Simulation summary

splitting of surface-bound HCHO into surface-bound CH$_2$ and O on the molybdenum (110) surface already carrying 2.3 cyclopentadienyl ligands per square nanometer, 1.75 nm² cell by rev-vdW-DF2 (remark: not checked against measurements) → reaction energy (each species adsorbed separately) -1.62 eV
(0001) surface of β-Si$_3$N$_4$ bearing 6.0 OH and 6.0 NH per square nanometer, band of the Si-O stretch of OH bonded to Si (4 modes per cell) at the reacting site before the step O-H* + Hf(NMe2)4 → O-Hf(NMe2)3* + HNMe2, 1.5 nm² cell by r2SCAN+rVV10 → mean length of the stretching bonds 1.632 Å, Cartesian force constant between the bond's two atoms (along the bond) 26.0 eV/Å²
bare (111) face of Cu$_2$O, surface O atom (bonded to 2 Cu, and to Si of the adsorbate; level with the adsorbate-free surface's top heavy atom) beside reacted SiH2(NEt2)2 (split into C8H21N2Si (on Cu and O) and H (on Cu)), coverage 0.81 per nm² by r2SCAN+rVV10 (remark: another termination may be more stable; the surface is metastable, as it has a lower form; includes a rearrangement of the slab; other products may be lower) → shortest bond length O-Cu 1.85 Å, longest bond length O-Cu 2.02 Å, bond length O-Si (to the adsorbate) 1.62 Å
interstitial carbon close to the interface of SiO$_2$ with the (1$\bar{1}$00) face of 4H-SiC, 1.2 Å into the amorphous SiO2 from interface 2, bonded to 1 C + 3 Si at charge +2, bonded to 4 Si at charge -2 by hybrid DFT (HSE06) (remark: one site in one model; includes a wider rearrangement of the stack; its rebonding leaves an atom further out short of a bond; the defect moves or rebonds away from this site; its depth differs with its charge; this method missed its lab check; includes rebonding) → mass-weighted displacement ΔQ between the charge states (+2/+1) 21.1 amu^½ Å
cristobalite-like GeSe$_2$ (I$\bar{4}$2d), point defect Ta$_\text{i}$, with the pure elements as reservoirs by hybrid DFT (HSE06) (remark: a lower state may be missing; a hybrid suits this metal reservoir poorly; not checked against measurements) → formation energy with Fermi level at valence band top (charge -2) 5.03 eV, formation energy with Fermi level at valence band top (charge -3) 7.28 eV
amorphous In-Ga-Zn-O (In:Ga:Zn = 2:3:1), O atom (bonded to 2 In and 2 Ga; to 2 In and 1 Ga without the defect; 3.69 Å from the defect) at interstitial H (charge -1; as a hydroxyl; nearest metals Ga at 2.4 Å, Ga at 2.5 Å, In at 2.6 Å, Ga at 2.8 Å and In at 3.2 Å) by DFT (r2SCAN) (remark: such values missed their lab check; a learned potential made the glass; the structure isn't a minimum in HSE06; metals trap two of the electrons, and in HSE06 such forms are almost never as stable as charge +1; the sign means little, as η is near 1) → quadrupole coupling C_Q of ¹⁷O 3.00 MHz, field-gradient asymmetry η 0.97
monoclinic HfO$_2$ (P2$_1$/c), W$_\text{Hf}$–Sr$_\text{Hf}$ center, charge -1, spin 1/2, about C1 symmetry, nucleus: Hf with 7 O at 2.03 to 2.24 Å, 3.55 Å from the atom with the most spin by DD-PBE0 on HSE06 geometries → net spin on the atom (in its Voronoi cell) 0.001 electrons
Ir (Fm$\bar{3}$m), cleavage along a (111) plane doped with Zn at Ir sites, 3.91 Zn per nm² or 1 per 4 primitive cells of the plane, neutral cell, cut between atomic planes 2.22 Å apart by r2SCAN+rVV10 on r2SCAN geometries (remark: not checked against measurements) → change in the rigid work of separation per Zn atom (from the pure crystal's) -0.24 eV, peak traction (in rigid separation, estimated at r2SCAN's peak opening) 42.6 GPa, relative change in the peak traction (from the pure crystal's, estimated at r2SCAN's peak opening) -5.6 %
bixbyite Sc$_2$O$_3$, interstitial Pd diffusion, path: the lowest for long-range travel, charge 0 by DFT (r2SCAN) (remark: a rival form or path lies close; not checked against measurements) → lowest principal value of the saddle's elastic dipole less the ground state's orientation average (positive if it expands the crystal) -3.3 eV, middle principal value of the saddle's elastic dipole less the ground state's orientation average (positive if it expands the crystal) 3.7 eV, highest principal value of the saddle's elastic dipole less the ground state's orientation average (positive if it expands the crystal) 13.4 eV
bare Ag(111), ordered monolayer of the thiol C11H22S (R-SH → RS* + ½ H2, R = undec-10-enyl), 4.63 molecules per nm², 1 per cell by BEEF-vdW on rev-vdW-DF2 geometries (remark: not checked against measurements; without the metal adatoms that real thiolates bind) → reaction energy per molecule (from the uncoated surface and the gas, negative if favourable) -0.90 eV
(101)-oriented alpha-cristobalite SiO$_2$ with a silanol number of 4.9 OH/nm2 (all single silanols), reaction O-GaMe2* + Me2NNH2 → O-GaMe(NHNMe2)* + CH4 (co-reactant's ligand exchange; following O-H* + GaMe3 → O-GaMe2* + CH4; the grafted Ga is bonded to one O and one OH of the surface), 1.63 nm² cell by HSE06-D3(BJ)//r2SCAN+rVV10 with a ωB97M-V cluster correction (remark: not checked against measurements; includes a rearrangement of the surface) → adsorption energy before reaction (negative if bound) -1.27 eV
wurtzite AlN (P6$_3$mc), point defect C$_\text{Al}$, net spin 1 μB at charge -2 and 0 μB at charge -3, in a metastable form at charge -2 by DFT (r2SCAN) (remark: one charge is never the lowest (negative U); this method missed its lab check) → transition level above valence band (-2/-3) 4.10 eV, transition level below conduction band (-2/-3) 0.81 eV